formula & symmetry & system & functional & remark & isotropic hyperfine parameter a(⁶⁹Ga) [MHz] & Ga-69 dipolar hyperfine constant A_dip (A∥ = A_iso + 2A_dip) [MHz] \\
\hline
wurtzite GaN & P63mc & Ca on Ga's site next to Sc on Ga's site, charge +1, spin 1, about Cs symmetry, nucleus: Ga with 4 N at 1.93 to 1.96 Å, 1.96 Å from the atom with the most spin, mean of 2 alike & HSE06 & the isotropic part lacks core polarization & -50.1 & 0.96 \\
gallium(III) arsenide & - & (H(i) + As(Ga)) complex, charge 0, spin 1/2, about C3v symmetry, nucleus: Ga with 4 As at 2.44 to 2.46 Å and 1 H at 2.62 Å, 2.46 Å from the atom with the most spin, mean of 3 alike & r2SCAN on HSE06 geometries & this charge is never the stable one; the isotropic part lacks core polarization; in a test radical the isotropic part was over 25% off the all-electron value & -22.8 & -0.65 \\
beta-Ga2O3 & C2/m & Mo on Ga's site, charge +1, spin 1, on the Ga site with 6 O at a mean 2.00 Å, about C1 symmetry, nucleus: Ga with 4 O at 1.83 to 1.85 Å, 3.38 Å from the atom with the most spin & PBEsol on HSE06 geometries & the isotropic part lacks core polarization & 43.6 & 1.67 \\
zinc-blende GaP & F-43m & Mn on Ga's site, charge 0, spin 2, about C3v symmetry, nucleus: Ga with 4 P at 2.33 to 2.36 Å, 3.9 Å from the atom with the most spin, mean of 6 alike & PBEsol on HSE06 geometries & the isotropic part lacks core polarization & 20.7 & 1.07 \\